Crystal, Space group, Case, Theory, Remark, Result
Ba₂Ru₄Ge₂AsP, "Amm2, orthorhombic", -, DFT-PBEsol, -, electronic DOS in a window of about ±0.4 eV centered on the Fermi energy 0.475 states/eV per atom; Voigt–Reuss–Hill shear modulus 51.66 GPa; E_Hill 126.7 GPa; highest zone-center phonon frequency of the computed cell 394.7 cm-1; Voigt-Reuss-Hill Poisson ratio ν_VRH 0.227; isotropic aggregate V_P 4.348 km s⁻¹
Fe2AlGe, P4/mmm, -, PBEsol+SOC, -, electronic DOS in a window of about ±0.4 eV centered on the Fermi energy 0.887 states/eV per atom; maximum site-projected spin moment 0.077 μ_B; largest single-atom μ_orb (magnitude) 0.005 μ_B; enthalpy of mixing ΔH_mix from the Pm-3m end members FeAl and FeGe -62.18 meV atom⁻¹
Zn₂Ga₂Sn₂Sb₅As, "C2, monoclinic", -, r2SCAN+SOC, -, electronic DOS in a window of about ±0.4 eV centered on the Fermi energy 0.079 states/eV per atom
NaLaVO₄, "P4/nmm, tetragonal", "-2.25% uniaxial strain along [001], other dimensions held", optB88-vdW, not the ground state, electronic DOS in a window of about ±0.4 eV centered on the Fermi energy 0.414 states/eV per atom; spin polarisation in the vicinity of the Fermi level 66.80 %; maximum site-projected spin moment 0.764 μ_B
PdAuO₂, "P2/m, monoclinic", -, DFT-HSE06, -, electronic DOS in a window of about ±0.4 eV centered on the Fermi energy 0.146 states/eV per atom; highest zone-center phonon frequency of the computed cell 601.1 cm-1
Ca2La4Pd3Pt3, I4/mmm, -, WC, -, electronic DOS in a window of about ±0.4 eV centered on the Fermi energy 0.580 states/eV per atom
VIr₃Al₂, "P4/mmm, tetragonal", -, DFT-PBEsol, -, electronic DOS in a window of about ±0.4 eV centered on the Fermi energy 0.453 states/eV per atom; highest zone-center phonon frequency of the computed cell 398.8 cm-1
Hf₂TaZr₃N₆, "R32, rhombohedral", -, WC, -, electronic DOS in a window of about ±0.4 eV centered on the Fermi energy 0.301 states/eV per atom
Rh₃Pt₆Zn₂Cd, "C2/m, monoclinic", -, DFT-PBEsol, -, electronic DOS in a window of about ±0.4 eV centered on the Fermi energy 0.765 states/eV per atom; Voigt–Reuss–Hill shear modulus 95.69 GPa; E_Hill 253.6 GPa; highest zone-center phonon frequency of the computed cell 222.7 cm-1; enthalpy of mixing ΔH_mix from the Cmmm end members RhPt₂Zn and RhPt₂Cd 5.181 meV atom⁻¹; Voigt-Reuss-Hill Poisson ratio ν_VRH 0.325
Nb9Fe2Ru, C2/m, +2% biaxial strain in the (001) plane, LDA (VWN), -, electronic DOS in a window of about ±0.4 eV centered on the Fermi energy 0.863 states/eV per atom
IrSi₂, "Cmce, orthorhombic", -, rVV10, -, electronic DOS in a window of about ±0.4 eV centered on the Fermi energy 0.285 states/eV per atom
Ag2PdPt5, Amm2, -, DFT-r2SCAN, -, electronic DOS in a window of about ±0.4 eV centered on the Fermi energy 0.990 states/eV per atom; Voigt–Reuss–Hill shear modulus 55.54 GPa; E_Hill 152.7 GPa; highest zone-center phonon frequency of the computed cell 202.6 cm-1; enthalpy of mixing ΔH_mix from the Amm2 end members Ag₃Pt₅ and Pd₃Pt₅ -9.280 meV atom⁻¹; Voigt-Reuss-Hill Poisson ratio ν_VRH 0.375
Y₆BiO₁₂, "R-3, rhombohedral", -1.6% uniaxial strain along [0001], DFT-PBEsol, -, "electronic DOS in a window of about ±0.4 eV centered on the Fermi energy 0.573 states/eV per atom; strain-induced change in total energy 2.284 meV atom⁻¹; σ (uniaxial, tension positive) -3.356 GPa"
Mg₃TaNb₂N₆, "C2/m, monoclinic", -, rev-vdW-DF2, -, electronic DOS in a window of about ±0.4 eV centered on the Fermi energy 0.336 states/eV per atom
YAl, Pm-3m, -, r2SCAN-L, -, electronic DOS in a window of about ±0.4 eV centered on the Fermi energy 0.418 states/eV per atom
Si₃MoRu₂, "P4/mmm, tetragonal", -, MS0, -, electronic DOS in a window of about ±0.4 eV centered on the Fermi energy 0.470 states/eV per atom